DFT results

According to rev-vdW-DF2, an ordered monolayer of the phosphonic acid C12H27O3P (R-PO(OH)2 → RPO3* + H2, R = dodecyl) on (111) face of bare rhodium (remark: not checked against measurements; a small difference, which magnifies errors) has an energy change per molecule added on taking the packing density from 3.22 to 4.02 per nm² (negative if energy is released) of -2.0 eV and an energy change per molecule added on taking the packing density from 4.02 to 4.60 per nm² (negative if energy is released) of -1.3 eV.
At the r2SCAN+rVV10 on rev-vdW-DF2 geometries level, an ordered monolayer of the sulfonic acid C6H6O3S (R-SO3H → RSO3* + H*, R = phenyl, H* on a surface anion) on uncoated rutile-phase TiO$_2$(110) (remark: not checked against measurements; sensitive to the slab's thickness; a small difference, which magnifies errors) shows an energy change per molecule added on taking the packing density from 2.61 to 3.49 per nm² (negative if energy is released) of -1.5 eV.
At the r2SCAN+rVV10 on rev-vdW-DF2 geometries level, an ordered monolayer of the carboxylic acid C7H6O2 (R-COOH → RCOO* + ½ H2, R = phenyl) on clean NiAl(110) surface (remark: not checked against measurements; a small difference, which magnifies errors) shows an energy change per molecule added on taking the packing density from 3.46 to 4.33 per nm² (negative if energy is released) of -2.2 eV.
According to rev-vdW-DF2, an ordered monolayer of the alkene C8H8 (Ge-H* + R-CH=CH2 → Ge-CH2CH2R*, R = phenyl) on hydrogen-terminated germanium (111) surface with a single hydrogen atom on every outermost germanium atom (remark: not checked against measurements; a small difference, which magnifies errors) has an energy change per molecule added on taking the packing density from 3.61 to 4.81 per nm² (negative if energy is released) of -1.0 eV.
At the r2SCAN+rVV10 on rev-vdW-DF2 geometries level, an ordered monolayer of the amine C18H39N (R-NH2 → RNH2*, R = octadecyl) on (111) face of bare iridium (remark: not checked against measurements; a thicker slab probably binds a little more strongly; a small difference, which magnifies errors) shows an energy change per molecule added on taking the packing density from 3.93 to 4.49 per nm² (negative if energy is released) of -1.5 eV and an energy change per molecule added on taking the packing density from 4.49 to 5.24 per nm² (negative if energy is released) of -1.1 eV.
At the BEEF-vdW on rev-vdW-DF2 geometries level, an ordered monolayer of the alkyne C12H5F17 (R-C≡CH → RCC* + ½ H2, R = 1H,1H,2H,2H-perfluorodecyl) on clean RuAl(110) surface (remark: not checked against measurements; r2SCAN+rVV10's magnetism here may be an artefact; a small difference, which magnifies errors) shows an energy change per molecule added on taking the packing density from 2.28 to 2.66 per nm² (negative if energy is released) of -3.8 eV and an energy change per molecule added on taking the packing density from 2.66 to 3.19 per nm² (negative if energy is released) of -2.2 eV.
At the BEEF-vdW on rev-vdW-DF2 geometries level, an ordered monolayer of the sulfonic acid C10H5F17O3S (R-SO3H → RSO3* + ½ H2, R = 1H,1H,2H,2H-perfluorodecyl) on bare Cu(100) (remark: not checked against measurements; a small difference, which magnifies errors) shows an energy change per molecule added on taking the packing density from 2.25 to 2.63 per nm² (negative if energy is released) of -3.5 eV and an energy change per molecule added on taking the packing density from 2.63 to 3.16 per nm² (negative if energy is released) of -1.6 eV.
According to optB88-vdW on rev-vdW-DF2 geometries, an ordered monolayer of the carboxylic acid C9H18O2 (R-COOH → RCOO* + H*, R = octyl, H* on a surface anion) on clean RuO$_2$(110) surface (remark: not checked against measurements; r2SCAN+rVV10's magnetism here may be an artefact; a small difference, which magnifies errors; at one density or more, not every molecule is bonded to the surface; at one density or more, protons moved, so the layer isn't quite the equation's product; at one density or more, without spin, though the layer may be magnetic) has an energy change per molecule added on taking the packing density from 3.40 to 5.10 per nm² (negative if energy is released) of -1.8 eV.